Computed values

At the GGA-PBEsol level, MoNiAl2 (Fm-3m, No. 225) shows a K_0 of 170 GPa.
At the GGA-PBEsol level, SrCuRuGe2 (I-4m2, No. 119) shows a K_0 of 83 GPa.
According to PET-OMAD-S (machine-learned potential), YCuS2 (P3m1, No. 156) has a K_0 of 82 GPa.
At the GGA-PBEsol level, PBiO5 (C2/c, No. 15) shows a K_0 of 60 GPa.
According to PET-OMAD-S (machine-learned potential), In6GaP2As5 (R3m, No. 160) has a K_0 of 57 GPa.
According to PET-OMat-S+D3(BJ) (machine-learned potential), CaFeOTe (P21/m) has a K_0 of 56 GPa.
According to GGA-PBEsol, Ba2MgH6 (P-3m1) has a K_0 of 43 GPa.
At the GGA-PBEsol level, Cu2HgGeS2Te2 (C2) shows a K_0 of 64 GPa.
At the Stillinger-Weber (force field) level, Zn5SSe3Te (Imm2, No. 44) shows a K_0 of 77 GPa.
According to GGA-PBEsol, Ag4Au2TaNbS8 (P-4m2, No. 115) has a K_0 of 33 GPa.
According to PET-MAD-S 1.6 (machine-learned potential), AgCu6Si (P-6m2, No. 187) has a K_0 of 134 GPa.
According to GGA-PBEsol, SnTe3 (P4/mmm, No. 123) has a K_0 of 51 GPa.
According to rVV10, Zr4Te3Se (I4mm, No. 107) has a K_0 of 48 GPa.
At the MACE-MPA-0 (machine-learned potential) level, Ta2V3Cr (R-3m, No. 166) shows a K_0 of 245 GPa.
According to HSE, Mg4IrCu (I422, No. 97) has a K_0 of 69 GPa.
According to GGA-PBEsol, LiSi2P3 (Imm2, No. 44) has a K_0 of 67 GPa.
According to GGA-PBEsol, K2CuBi (Cmcm) has a K_0 of 17 GPa.
According to GGA-PBEsol, BaFeCoP2 (I-4m2, No. 119) has a K_0 of 102 GPa.
According to SevenNet-l3i5 (machine-learned potential), Co2Al2SiGe (Imma) has a K_0 of 135 GPa.
According to optB88-vdW, InSbSe4 (C2/m) has a K_0 of 43 GPa.
According to GGA-PBEsol, TiSi3C4 (Amm2, No. 38) has a K_0 of 203 GPa.
According to GGA-PBEsol, BaIrTe (P-6m2, No. 187) has a K_0 of 73 GPa.
According to HSEsol, NbNiCuIn (F-43m, No. 216) has a K_0 of 179 GPa.
According to PET-MAD-S 1.6 (machine-learned potential), CaPdLiZn (R3m) has a K_0 of 46 GPa.
According to r²SCAN, Sc4Pt4BiSb3 (P-43m) has a K_0 of 120 GPa.
At the PET-OMAD-S (machine-learned potential) level, CuZn2Al (Pmm2, No. 25) shows a K_0 of 96 GPa.
At the PET-OMat-S (machine-learned potential) level, Zr2Ti2GeSi (P4mm, No. 99) shows a K_0 of 124 GPa.
At the Stillinger-Weber (force field) level, Zn4Se3Te (I-42m, No. 121) shows a K_0 of 72 GPa.
According to optPBE-vdW, Cs2H6GeO6 (R-3, No. 148) has a K_0 of 20 GPa.
According to GGA-PBEsol, Cs6AgAu3I2 (I4mm, No. 107) has a K_0 of 13 GPa.
At the GGA-PBEsol level, Sc6YBiO12 (R-3, No. 148) shows a K_0 of 155 GPa.
At the HSE level, Mn2AuGe (P4/mmm, No. 123) shows a K_0 of 81 GPa.